VGeSi (I4mm, tetragonal) by SevenNet-0 (machine-learned potential) -> formation energy -0.26 eV/atom
Cu₆ZnGe (P-6m2, hexagonal) by PET-OMAD-S (machine-learned potential) -> elastic constant C44 44.72 GPa
La2CoVS6 (P4/mmm) by MACE-MPA-0 (machine-learned potential) -> formation energy -1.15 eV/atom
1T-PtSe₂ (P-3m1, trigonal), -1.2% equibiaxial strain in (0001) by PBE+D3(BJ) -> strain normal to the (0001) plane 1.695 %
TaRuRhCo (Pmmm, orthorhombic) by PET-OMat-S (machine-learned potential) -> lowest optical phonon at the zone centre (negative if imaginary) 127.9 cm⁻¹
CdCl₂, ultrathin sheet, +0.8% equibiaxial in-plane strain by PBE -> lowest optical phonon at the zone centre (negative if imaginary) 117.8 cm⁻¹
tetragonal Mo₂N, -1.5% equibiaxial strain in (001) by PET-OMAD-S (machine-learned potential) -> energy relative to the unstrained cell 9.326 meV/atom, mean in-plane stress, positive in tension -9.034 GPa
CdSnP₂ chalcopyrite by HSE06 -> calculated band gap 1.16 eV [lab value: band gap = 1.17 eV (chalcopyrite, direct, lowest interband transition A)]
BaPbSn₂O₆ (Pmm2, orthorhombic) by SevenNet-0 (machine-learned potential) -> lowest optical phonon at the zone centre (negative if imaginary) 39.61 cm⁻¹
Si by PBE -> shear modulus (Hill average) 62.12 GPa, Young's modulus (Hill average) 151.1 GPa, elastic constant C11 152.6 GPa, elastic constant C12 56.70 GPa, elastic constant C44 73.89 GPa [lab value: shear modulus = 68.9 GPa, Young's modulus = 169 GPa (single crystal, bulk crystal), C11 = 165.6 GPa (300 K), C12 = 64 GPa (single crystal, 300 K), C44 = 79 GPa (A4 (diamond), single crystal)]
Zn2TiSnO6 (R3), on the lattice of Cd2TiSnO6 by HSE06 -> calculated smallest direct gap 3.802 eV
ZrSe₂ (Pca2₁, orthorhombic) by PET-OMat-S+D3(BJ) (machine-learned potential) -> volume 22.6 Å³/atom
HfZr4CN4 (Imm2) by PBEsol -> longest distance from Hf to its first shell of neighbours 2.282 Å
Hf₅Al₂C₃ (R-3m, rhombohedral), +1.5% equibiaxial strain in (0001) by PBE -> volume 16.3 Å³/atom
ordered YIn₀.₅Ga₀.₅O₃ (P-6m2, hexagonal), P = 16 GPa by HSE06@PBE -> calculated smallest direct gap 4.811 eV
InAlPAs (P3m1) by LDA (VWN) -> calculated band gap 1.04 eV